* adsorbate-free Ti(0001), surface Ti atom (bonded to 2 H and 9 Ti, and to Si of the adsorbate; 0.2 Å above the adsorbate-free surface's top heavy atom) beside the adsorbed product of the step SiH4 → SiH3* + H*, coverage 0.84 × 10¹⁴ cm⁻²: PBEsol ΔSCF on r2SCAN+rVV10 geometries (remark: its lab check passed, but had no case like this; the product may have lower forms) core-level Ti 2p3/2 binding energy (from the Fermi level, calibrated to one measured line) 453.72 eV, core-level Ti 2p3/2 binding-energy shift (relative to the substrate's own line) -0.01 eV
* clean (101) face of TiO2 in the anatase structure, surface Ti atom (bonded to 5 O, and to S of the adsorbate; 0.8 Å below the adsorbate-free surface's top heavy atom) beside intact adsorbed thiophene, coverage 0.86 × 10¹⁴ cm⁻²: HSE06 ΔSCF on r2SCAN+rVV10 geometries (remark: its lab check passed, but had no case like this; its calibration, in a metal, may not carry over; less sure, as electrons probably drifted into a level that the hole pulls down; less sure for a transition metal in a compound) core-level Ti 2p3/2 binding energy (from the vacuum level of the adsorbate-free surface, calibrated to one measured line) 463.51 eV